Calculated properties

DFT-r2SCAN predicts that molybdenum monoboride [P-6m2] has a formation energy of 0.1 eV per atom. In the lab, MoB (phase not stated) shows a formation enthalpy of -21 kcal/mol (298 K). DFT-r2SCAN predicts that L12 LuPt3 has a formation energy of -1.1 eV per atom.